DFT results

Ta adatom on Ni(100) by transition-state theory on r²SCAN+rVV10 with RPBE's prefactor (remark: this method missed its lab check on barriers; the prefactor is assumed, and may be tenfold off) → kex per path, adatom ↔ surface atom (T = 25 °C) 2.7e-07 s⁻¹, kex per path, adatom ↔ surface atom (T = 100 °C) 0.0018 s⁻¹, kex per path, adatom ↔ surface atom (T = 250 °C) 38 s⁻¹, kex per path, adatom ↔ surface atom (T = 400 °C) 9700 s⁻¹
gas-phase abstraction Ti(N(CH3)2)2Cl2 + OH → Ti(CH3NCH2)(N(CH3)2)Cl2 + H2O by ωB97X-D3(BJ) → entropy of reaction at 298 K and 1 bar 14.0 J/(mol K), ΔZPE of reaction 2.3 kJ/mol
rearranged form of amorphous InGaZnO4 with OH, then modified (OH replaced by Br: 6.9 per nm²), recoil ejection of InBr from the surface, kick along the outward normal to the group InBr as a whole, which has 3 In-O and 2 In-Br bonds to the surface and whose In lies 1.83 Å below the highest atom, 1.16 nm² cell at 0 K by DFT (r2SCAN) (remark: a learned potential made the glass) → average QTAIM charge of the O atoms directly bonded to it before the impulse -1.27 e
HfSiO4 (space group I41/amd), pair made of a La atom occupying a Hf lattice site and H at an interstitial site (La_Hf–H_i), charge +1, spin 1/2, about C1 symmetry, nucleus: O with 1 Si at 1.60 Å, 1 Hf at 2.12 Å and 1 La at 2.40 Å, 2.41 Å from the atom with the most spin by PBEsol on HSE06 geometries (remark: the defect's images may have set the spin's place) → ¹⁷O isotropic hyperfine coupling constant -3.11 MHz, A_dip(¹⁷O) (A∥ = A_iso + 2A_dip) -17.1 MHz, CQ(¹⁷O) 3.38 MHz, spin density integrated over the atom's Voronoi cell 0.102 electrons
extra Pt atom in organosilicate glass (SiCOH) with CH2 as a quarter of its bridges, charge +2, Fermi level at mid-gap, mean over cells' lowest sites by DD-PBE0 on r²SCAN geometries (remark: not checked against measurements; the glass is a bond-switching model) → E_sol (ref. free Pt atom) 1.67 eV
amorphous In-Ga-Zn oxide (In:Ga:Zn = 1:1:2), O atom (bonded to 2 In and 2 Zn; 3.10 Å from the defect) at an O vacancy holding two H (charge +2; as one H on metal and a hydroxyl; the missing O was bonded to 2 In and 2 Zn; nearest metals Zn at 1.9 Å, In at 2.2 Å, In at 2.5 Å, Zn at 2.6 Å and Ga at 3.3 Å) by DFT (r2SCAN) (remark: such values missed their lab check; a learned potential made the glass) → nuclear quadrupole coupling constant C_Q of ¹⁷O 2.26 MHz, EFG asymmetry parameter η 0.83
SiH3Cl adsorbate on tetragonal MoSi2(112) (Si termination) precovered with CO at 9.7 nm⁻², 1.24 nm² cell by optB88-vdW//rev-vdW-DF2 (remark: the same calculation in rev-vdW-DF2 missed its lab check on clean surfaces; the surface itself rearranges; the layer rearranges into a lower form than its reference; an adsorbed state may be short-lived; the layer has a lower arrangement that the search missed; may include a further rebuilding of the surface) → adsorption energy ΔE_ads (exothermic negative) -0.42 eV, weakening of adsorption relative to the clean surface (positive if weaker) -0.02 eV
hydroxylated m-ZrO2(001) (7.5 bridging OH/nm²) after adsorption of 7.5 HCl/nm², 1.07 nm² cell by r²SCAN+rVV10 (remark: a rebuilt layer, which a real surface needn't reach) → valence band maximum of the slab's upper half relative to vacuum -7.53 eV, LUMO level of the upper half of the slab relative to vacuum -3.97 eV